Calculated properties

Task: estimate the LAK result for Ta2TiNb3 (R-3m) (on the lattice of Ta2Nb3V).
Answer: D(E) averaged from about 0.2 eV below to about 0.2 eV above E$_{F}$ 1.194 states/eV per atom

Q: What does PBEsol give for Y$_{2}$NiCuC (P4/mmm)?
A: The D(E) averaged from about 0.2 eV below to about 0.2 eV above E$_{F}$ is 0.614 states/eV per atom, the G$_{H}$ is 53.27 GPa, the E$_{Hill}$ is 138.0 GPa, the elastic constant C$_{11}$ is 214.4 GPa, the elastic constant C$_{12}$ is 40.85 GPa and the elastic constant C$_{13}$ is 54.02 GPa.

Q: What does r²SCAN give for NiAs-type PtSn (P63/mmc) (-0.8% biaxial strain in the (11-20) plane)?
A: The D(E) averaged from about 0.2 eV below to about 0.2 eV above E$_{F}$ is 0.342 states/eV per atom, the average v$_{F}$ is 10.47 10⁵ m/s, the energy difference ΔE with respect to the unstrained lattice is 1.808 meV atom⁻¹ and the mean in-plane stress σ$_{∥}$ (positive = tensile) is -1.704 GPa.

Q: What does BEEF-vdW give for NbMoSe$_{2}$Te$_{2}$ (P3m1)?
A: The D(E) averaged from about 0.2 eV below to about 0.2 eV above E$_{F}$ is 0.549 states/eV per atom and the highest spin magnetic moment among all atomic sites is 0.000 μ_B.

Q: What does r²SCAN give for AuCu$_{5}$Sn$_{2}$ (I4/mmm) (constrained to the AuCu$_{5}$Ga$_{2}$ lattice)?
A: The D(E) averaged from about 0.2 eV below to about 0.2 eV above E$_{F}$ is 0.248 states/eV per atom.

Q: What does HLE17 give for Hf$_{2}$RuCu (Fm$\bar{3}$m)?
A: The D(E) averaged from about 0.2 eV below to about 0.2 eV above E$_{F}$ is 0.798 states/eV per atom and the average v$_{F}$ is 3.485 10⁵ m/s.

Task: estimate the r²SCAN result for orthorhombic molybdenum monoboride (under biaxial strain of -1.6% in the (001) plane).
Answer: D(E) averaged from about 0.2 eV below to about 0.2 eV above E$_{F}$ 0.400 states/eV per atom, average v$_{F}$ 6.375 10⁵ m/s, energy difference ΔE with respect to the unstrained lattice 10.55 meV atom⁻¹ and mean in-plane stress σ$_{∥}$ (positive = tensile) -10.60 GPa

Q: What does rVV10 give for Ti$_{3}$S$_{3}$SeTe$_{2}$ (P31m)?
A: The D(E) averaged from about 0.2 eV below to about 0.2 eV above E$_{F}$ is 0.415 states/eV per atom, the G$_{H}$ is 20.08 GPa, the E$_{Hill}$ is 50.35 GPa, the elastic constant C$_{11}$ is 96.13 GPa, the elastic constant C$_{12}$ is 24.94 GPa and the elastic constant C$_{13}$ is 12.89 GPa.